Computed values

Compound & System & Method & Remark & Result \\
\hline
TiO$_{2}$ anatase & coherently strained (001) film, biaxial ε$_{∥}$ = +0.5%, I41/amd symmetry & HSE06 on r2SCAN+rVV10 geometries & not checked against measurements & calculated band gap 3.6 eV \\
rutile-structured TiO$_{2}$ with 1 aluminum substituted for titanium and 1 interstitially incorporated hydrogen per 8 formula units & epitaxial (110) film at a biaxial strain of 0%, most stable of the arrangements tested, P1 structure & HSE06 on r2SCAN+rVV10 geometries & not checked against measurements & calculated band gap 3.7 eV \\
3-layer stack of WSi2N4 in AbBcBbA BcCaCcB AbBcBbA stacking & site order: bottom to top, uppercase = anion & LDA & not checked against measurements & calculated band gap 1.9 eV \\
HfO$_{2}$ (Pca2₁) doped with Ti at 6.25% of the cation sublattice & (111) growth plane, +3% biaxial strain, disorder represented by a single quasi-random Hf$_{30}$Ti$_{2}$O$_{64}$ supercell & HSE06 on r2SCAN+rVV10 geometries & not checked against measurements & calculated band gap (counting any defect levels) 4.7 eV \\
ZrO$_{2}$ (polar orthorhombic Pca2₁) doped with Be on 6.25% of the cation sublattice and charge-balanced by vacancies on 3.12% of O sites & fully relaxed, single Zr$_{30}$Be$_{2}$O$_{62}$ SQS & HSE06 & not checked against measurements & calculated band gap (counting any defect levels) 5.2 eV \\
perovskite (SrTiO$_{3}$)_8 cell with Al occupying 1 and Nb occupying 1 of the Ti positions & min-energy config. found, stress = 0, SG Pm & HSE06 on r2SCAN+rVV10 geometries & not checked against measurements & calculated band gap 3.4 eV \\
antipolar orthorhombic (Pbca) HfO2 with uncompensated vacancies on 1.56% of the O sites & clamped to the polar phase's (001) plane at +2% biaxial strain, in its own lowest orientation, Hf32O63 cell & HSE06 on r2SCAN+rVV10 geometries & not checked against measurements & calculated band gap (counting any defect levels) 2.6 eV \\
4-layer stack of GaS in AbbA BccB CaaC AbbA stacking & site order: bottom to top, uppercase = anion & HSE06 on r2SCAN+rVV10 geometries & not checked against measurements & calculated band gap 2.5 eV \\